crystal	case	theory	remark	0 K thermochemical limit for the reaction [eV]
dissociative ionization of gaseous OF by electron impact to give O + F⁺ + 2 e⁻	-	r2SCAN-D4//ωB97X-D3(BJ)	not checked against measurements	19.97
the gas-phase dissociative electron attachment e⁻ + GaCl(NMe2)2 → Ga(NMe2)2⁻ + Cl	-	r2SCAN-D4//ωB97X-D3(BJ)	not checked against measurements	2.88
Cl⁻ + HfClBr⁺ ion-pair channel of gas-phase HfCl$_2$Br under electron impact	-	B2GP-PLYP-D3(BJ)//ωB97X-D3(BJ)	not checked against measurements	9.09
the gas-phase dissociative ionization e⁻ + Hdmpd → CH3C(CH)CH3⁺ (rearranged) + CH3CCH2 + 2 e⁻	parent molecule: 2,4-dimethyl-1,3-pentadiene	B2GP-PLYP-D3(BJ)//ωB97X-D3(BJ)	this method's mean absolute error is over its lab check's limit	11.73
the gas-phase ion-pair formation e⁻ + Te(tBu)F → Te(tBu)⁺ + F⁻ + e⁻	-	r2SCAN-D4//ωB97X-D3(BJ)	not checked against measurements	8.20
gas-phase dissociative electron attachment e⁻ + GaCl(NMe2)2 → GaCl(NMe2)⁻ + NMe2	-	PBE0-D3(BJ)//ωB97X-D3(BJ)	not checked against measurements	0.68
the gas-phase dissociative electron attachment e⁻ + Zn(NHtBu)2 → Zn(NHtBu) + NHtBu⁻	-	PBE0-D3(BJ)//ωB97X-D3(BJ)	not checked against measurements	2.65
gas-phase dissociative ionization e⁻ + TaCl4(OtBu) → TaCl4⁺ + OtBu + 2 e⁻	-	ωB97M-V//ωB97X-D3(BJ)	not checked against measurements	11.47
neutral loss of OH on electron ionization of gaseous Ni(OH)$_2$ (products: Ni(OH)⁺ + OH + 2 e⁻)	-	CCSD(T)//ωB97X-D3(BJ)	not checked against measurements	12.57
the gas-phase dissociative electron attachment e⁻ + nBuSH → nBu + SH⁻	parent molecule: 1-butanethiol	CCSD(T)//ωB97X-D3(BJ)	not checked against measurements	0.87
the gas-phase dissociative ionization e⁻ + WF2Cl2 → WFCl2⁺ + F + 2 e⁻	-	r2SCAN-D4//ωB97X-D3(BJ)	not checked against measurements; a ground state's spin is unsure	13.29
gas-phase dissociative electron attachment e⁻ + La(SMe)3 → La(SMe)2 + SMe⁻	-	PBE0-D3(BJ)//ωB97X-D3(BJ)	not checked against measurements	2.10
dissociative ionization of gas-phase GeF$_3$I by electron impact to give GeF$_3$⁺ + I + 2e⁻	-	ωB97M-V//ωB97X-D3(BJ)	not checked against measurements	12.74
gas-phase DEA channel (SiH$_3$)$_2$O + e⁻ → SiH$_3$ + SiH$_3$O⁻	-	ωB97M-V//ωB97X-D3(BJ)	not checked against measurements	2.31
gas-phase dissociative electron attachment e⁻ + Sn(OtBu)3 → Sn(OtBu)2 + OtBu⁻	-	PBE0-D3(BJ)//ωB97X-D3(BJ)	not checked against measurements	-0.26
neutral loss of NCO on electron ionization of gaseous AlH$_2$(NCO) (products: AlH$_2$⁺ + NCO + 2 e⁻)	-	r2SCAN-D4//ωB97X-D3(BJ)	not checked against measurements	12.44